DFT results

TM predicts that nitrogen incorporated on the carbon sublattice (N$_{C}$) in Sc$_{2}$C (space group No. 164) (1-in-9 replacement) (remark: doubtful: it includes the strain energy of another functional's geometry) has a substitutional energy of -2.56 eV. r²SCAN+SOC predicts that zinc incorporated on the gallium sublattice (Zn$_{Ga}$) (site 3 of 5) in InGa$_{5}$As$_{4}$Sb$_{2}$ (space group No. 25) (1-in-10 replacement) (remark: doubtful: it includes the strain energy of another functional's geometry) has a substitutional energy of 0.41 eV. DFT-LDA predicts that B substituting for C in MgHf2C (space group R-3m) (1 in 13) (remark: doubtful: it includes the strain energy of another functional's geometry) has a substitutional energy of 1.05 eV. GGA-PBEsol predicts that manganese incorporated on the ruthenium sublattice (Mn$_{Ru}$) (site 2 of 2) in Ru$_{2}$Si (space group No. 62) (1-in-16 replacement) (remark: doubtful: the reference from which the result counts may be unsound) has a substitutional energy of 0.16 eV.